- Bi<sub>3</sub>InO<sub>6</sub> (space group R-3): r2SCAN bulk modulus 69 GPa
- KAgSe (space group Cmcm), no spin: r2SCAN+rVV10 formation energy -0.76 eV/atom
- SrMg(CO3)2 (space group R-3): HSE06 calculated least direct gap 7.27 eV
- Y<sub>2</sub>ZrN<sub>3</sub> (space group C2/m): r2SCAN surface energy of the lowest termination of the easiest face 1.28 J/m², work function of the lowest termination of the easiest face 1.68 eV
- GdRu4Sn4Sb2 (space group I-42m): r2SCAN (remark: the magnetic order is undecided) net magnetic moment 0.00 μB/atom
- NbBrCl<sub>4</sub> (space group P-1): G0W0 with spin-orbit coupling calculated band gap 3.75 eV
- LiCr<sub>2</sub>B<sub>6</sub> (space group P6/mmm): PBEsol volume 7.4 Å³/atom
- Au(SO<sub>2</sub>)(AsF<sub>6</sub>) (space group P2<sub>1</sub>/c): r2SCAN volume 16.5 Å³/atom
- HfVO<sub>4</sub> (space group P2/c), element: O: r2SCAN+U energy of a vacancy of O in a face 4.14 eV
- InGaBi<sub>2</sub> (space group I-42d): r2SCAN+rVV10 density 7.25 g/cm³, energy above competing phases 6 meV/atom, cohesive energy 2.71 eV/atom, states at Fermi level 0.03 per eV per atom
- Sc<sub>2</sub>S (space group P4/nmm): PBEsol net magnetic moment 0.00 μB/atom
- Hf<sub>5</sub>ZrN<sub>5</sub> (space group C2/m): r2SCAN formation energy -1.75 eV/atom
- Ba<sub>2</sub>NdBiO<sub>6</sub> (space group C2/m): r2SCAN (on a learned potential's structures, which DFT didn't relax again where its forces were small, with any size correction from that potential's own relaxations) (remark: here with no correction for the supercell's size) migration barrier for interstitial Cu along the easiest path 1.31 eV
- NaInAl<sub>2</sub>Te<sub>4</sub> (space group I422): r2SCAN electronic permittivity by r2SCAN 9.25
- Cd3Ta2O8 (space group C2/c): r2SCAN energy of a vacancy of O in a face 3.72 eV
- L12 Fe<sub>3</sub>Ga, (111)-oriented surface: r2SCAN (remark: on (111), next to Fe) energy of N2's fragments side by side in r2SCAN -0.61 eV
- CdIn<sub>3</sub>AsTe<sub>4</sub> (space group P1), start: r²SCAN: G₀W₀@r2SCAN least direct gap by G0W0 from r2SCAN 1.53 eV, excess of the least direct gap over the band gap by G0W0 from r2SCAN 0.00 eV
- Cu<sub>2</sub>BeGeS<sub>4</sub> (space group I-4): r2SCAN formation energy -0.62 eV/atom
- Zn<sub>8</sub>ZrTi<sub>7</sub>N<sub>16</sub> (space group P1): r2SCANh calculated band gap with spin-orbit coupling 3.42 eV, density 5.03 g/cm³, energy above competing phases 11 meV/atom
- HfNbB<sub>3</sub> (space group Cmcm), (101)-oriented surface: r2SCAN work function 4.01 eV
- Y2PdIn (space group Fm-3m): r2SCAN shear modulus 17 GPa, Young's modulus 46 GPa
- Ho<sub>3</sub>TaO<sub>7</sub> (space group C222<sub>1</sub>), (011)-oriented surface: r2SCAN (remark: 4f levels left out) semilocal electron affinity 2.55 eV, semilocal ionisation energy 6.57 eV
- Ca<sub>7</sub>SnN<sub>6</sub> (space group Ibam): HSE06 calculated band gap 2.12 eV
- Li<sub>8</sub>As<sub>2</sub>Se (space group R-3m): r2SCAN+rVV10 calculated band gap 1.74 eV